r²SCAN ΔSCF run on amorphous In-Ga-Zn oxide (In:Ga:Zn = 5:1:6), In atom (with a share of the trapped electrons; neighbours O at 2.16, 2.18 and 2.21 Å; nearest metal Zn at 3.06 Å; 2.33 Å from the defect) at an O vacancy holding two H (charge 0; as one H on metal and a hydroxyl; the missing O was bonded to 2 In and 1 Ga; nearest metals Ga at 1.9 Å, In at 2.3 Å, In at 2.5 Å, Zn at 3.2 Å and Zn at 3.8 Å) (remark: not checked against measurements; a learned potential made the glass; it may ionize in a larger cell) finished: In 3d core-level binding energy shift relative to the In average in the defect-free film = -1.01 eV
r²SCAN ΔSCF run on amorphous indium-gallium oxide (1:1 In:Ga), In atom (neighbours O at 2.05, 2.10, 2.18, 2.25 and 2.30 Å; nearest metal Ga at 3.29 Å; 3.49 Å from the defect) at an O vacancy (charge +2; the missing O was bonded to 3 Ga; nearest metals Ga at 2.2 Å, Ga at 2.2 Å, Ga at 2.8 Å, Ga at 2.9 Å and Ga at 3.5 Å) (remark: not checked against measurements; a learned potential made the glass; without the cell's charged background, about 0.2 eV higher per unit of positive charge) finished: In 3d core-level binding energy shift relative to the In average in the defect-free film = 0.44 eV
HSE06 ΔSCF on r²SCAN geometries run on amorphous In-Ga oxide (In:Ga = 2:1), In atom (neighbours O at 2.11, 2.12, 2.16, 2.19, 2.29 and 2.35 Å; nearest metal Ga at 3.05 Å; 2.94 Å from the defect) at interstitial H (charge +1; as a hydroxyl; nearest metals Ga at 2.4 Å, Ga at 2.4 Å, Ga at 2.4 Å, In at 2.8 Å and In at 2.9 Å) (remark: not checked against measurements; a learned potential made the glass; without the cell's charged background, about 0.2 eV higher per unit of positive charge) finished: In 3d core-level binding energy shift relative to the In average in the defect-free film = 0.14 eV
r²SCAN ΔSCF run on amorphous indium-zinc oxide (5:1 In:Zn), In atom (with a share of the trapped electrons; neighbours O at 2.14, 2.18, 2.26 and 2.28 Å; nearest metal In at 2.90 Å; 1.95 Å from the defect) at an O vacancy (charge 0; the missing O was bonded to 4 In; nearest metals In at 1.9 Å, In at 1.9 Å, In at 2.3 Å, In at 2.4 Å and In at 3.8 Å) (remark: not checked against measurements; a learned potential made the glass; it may ionize in a larger cell) finished: In 3d core-level binding energy shift relative to the In average in the defect-free film = -0.10 eV